Calculated properties

Formula & Space group & System & Theory & Remark & Result & measured \\
\hline
Rb$_{2}$TlHgF$_{6}$ & Fm-3m & - & r2SCAN meta-GGA & - & calculated energy gap 0.00 eV & - \\
Rb2NbF6 & P-3m1 & - & r2SCAN meta-GGA & - & formation energy from the elements -3.27 eV/atom & - \\
Ce$_{3}$Pd$_{3}$Bi$_{4}$ & I-43d & - & r2SCAN meta-GGA & the magnetic order is undecided & magnetization M 0.00 μB per atom & - \\
PbLuCuS3 & Cmcm & - & rev-vdW-DF2 & - & magnetization M 0.00 μB per atom & - \\
VRu$_{3}$ & P6$_{3}$/mmc & - & r2SCAN meta-GGA & - & magnetization M 0.08 μB per atom & - \\
CuI & P3m1 & - & r²SCAN+D3 & - & mass per unit volume 6.05 g/cm^3 & CuI (F-43m): density = 5.63 g/cm³ (298 K) \\
RhZn$_{2}$ & Cmcm & - & r2SCAN meta-GGA & - & mass per unit volume 9.62 g/cm^3; formation energy with respect to competing phases -4 meV per atom; atomisation energy per atom 3.22 eV/atom; N(E$_{F}$) 0.21 per eV per atom & - \\
α-Sn$_{2}$P$_{2}$O$_{7}$ & - & - & an optimally tuned hybrid (PBE-based, with a spin-orbit correction) & - & min. direct gap minus E$_{g}$ (optimally tuned hybrid DFT) 0.08 eV & - \\
BeB$_{2}$C$_{2}$ & P-4n2 & - & r2SCAN meta-GGA & - & V/N 6.3 Å³ per atom & - \\
Cu2ZnB2S5 & P1 & - & HSE06 hybrid DFT & - & calculated E$_{g}$ (direct) 3.14 eV; mass per unit volume 4.07 g/cm^3; formation energy with respect to competing phases 40 meV per atom & - \\
(C$_{2}$H$_{6}$O)(Cl$_{2}$) & C2/c & - & r²SCAN+D4 & - & V/N 12.4 Å³ per atom & - \\
RbBiTi$_{2}$O$_{6}$ & R3m & compare: mixture & RPBE & - & GGA-RPBE atomic volume 14.28 Å³ per atom; RPBE enthalpy of formation ΔH$_{f}$ at 0 K -2.178 eV/atom & - \\